Simulation summary

- Bi1 K3 Se4 (Cmmm, no. 65): rev-vdW-DF2 (remark: doubtful) density of states within about 0.2 eV of the Fermi level 0.390 states/eV per atom
- Ag2ZnIn (Fmmm): OFR2 computed band gap 0.0 eV